Simulation summary

## a 3-atom Mn cluster on α-cristobalite SiO2(101) with 4.9 single silanols per nm², unreacted with the surface
rev-vdW-DF2 results
remark: the same calculation in r2SCAN+rVV10 missed its lab check; rests on an intact structure that is metastable against reacting with the surface
energy of the heaped or upright form less the flat-lying form: 0.17 eV

## adsorbed cobalt cluster of 5 atoms on the clean Ti-terminated TiN(111) surface, unreacted with the surface
RPBE results
remark: the same calculation in r2SCAN+rVV10 missed its lab check; the slab's magnetism may be an artefact
energy of the heaped or upright form less the flat-lying form: 1.52 eV

## Cu_4 cluster on the clean AlN(10-10) surface, unreacted with the surface
r2SCAN+rVV10 results
remark: this method missed its lab check; the flat form isn't level
energy of the heaped or upright form less the flat-lying form: 0.56 eV

## clean α-Al2O3(0001) surface with an adsorbed Zn_3 cluster, unreacted with the surface
r2SCAN+rVV10 results
remark: this method missed its lab check; the flat form isn't level
energy of the heaped or upright form less the flat-lying form: 0.22 eV

## a 4-atom Ta cluster on bare GaN(10-10), unreacted with the surface
HSE06+D3(BJ)//r2SCAN+rVV10 results
remark: the same calculation in r2SCAN+rVV10 missed its lab check; rests on an intact structure that is metastable against reacting with the surface; the flat form isn't level
energy of the heaped or upright form less the flat-lying form: 2.16 eV

## a 3-atom Pt cluster on a free monolayer of MoS2, with one top S in 16 missing, unreacted with the surface
r2SCAN+rVV10 results
remark: this method missed its lab check
energy of the heaped or upright form less the flat-lying form: 0.78 eV

## a 4-atom Ti cluster on bare θ-TaN(0001), ending in Ta, unreacted with the surface
PBEsol results
remark: the same calculation in r2SCAN+rVV10 missed its lab check
energy of the heaped or upright form less the flat-lying form: 2.25 eV

## a 3-atom Ag cluster on graphene, unreacted with the surface
r2SCAN+rVV10 results
remark: this method missed its lab check
energy of the heaped or upright form less the flat-lying form: -0.22 eV

## Ru_5 cluster on β-Si3N4(10-10) with 4.5 NH2 and 4.5 NH groups per nm², unreacted with the surface
PBEsol results
remark: the same calculation in r2SCAN+rVV10 missed its lab check; may include a change of the surface itself; an atom lies within the surface; a lower flat form between the capping groups may have been missed; rests on an intact structure that is metastable against reacting with the surface; the flat form isn't level
energy of the heaped or upright form less the flat-lying form: -4.26 eV

## a 3-atom Ag cluster on Ru(0001), with a full layer of H in fcc hollows, unreacted with the surface
PBEsol results
remark: the same calculation in r2SCAN+rVV10 missed its lab check
energy of the heaped or upright form less the flat-lying form: 0.31 eV

## cluster of 6 W atoms on Ta(110), unreacted with the surface
RPBE results
remark: the same calculation in r2SCAN+rVV10 missed its lab check
energy of the heaped or upright form less the flat-lying form: 1.69 eV

## cluster of 5 Ir atoms on Mo(110), unreacted with the surface
PBEsol results
remark: the same calculation in r2SCAN+rVV10 missed its lab check
energy of the heaped or upright form less the flat-lying form: 2.61 eV

## 4-atom Sn cluster on the bare, p(2×2)-reconstructed Si(100) surface with buckled dimers, unreacted with the surface
PBEsol results
remark: the same calculation in r2SCAN+rVV10 missed its lab check; the flat form isn't level
energy of the heaped or upright form less the flat-lying form: 0.93 eV

## supported Mo_6 cluster on a single layer of WSe2, unreacted with the surface
PBEsol results
remark: the same calculation in r2SCAN+rVV10 missed its lab check
energy of the heaped or upright form less the flat-lying form: -2.49 eV

## a 5-atom Au cluster on Pt(111), unreacted with the surface
r2SCAN+rVV10 results
remark: this method missed its lab check; a larger cell may hold a lower, longer shape; the program warned about an electronic state
energy of the heaped or upright form less the flat-lying form: 0.47 eV

## clean α-MoO3(010) surface with an adsorbed Cu_5 cluster, unreacted with the surface
PBEsol results
remark: the same calculation in r2SCAN+rVV10 missed its lab check; may include a change of the surface itself; an atom lies within the surface
energy of the heaped or upright form less the flat-lying form: -0.20 eV

## a 6-atom Ta cluster on monolayer WS2, unreacted with the surface
rev-vdW-DF2 results
remark: the same calculation in r2SCAN+rVV10 missed its lab check; rests on an intact structure that is metastable against reacting with the surface; the flat form isn't level
energy of the heaped or upright form less the flat-lying form: -3.98 eV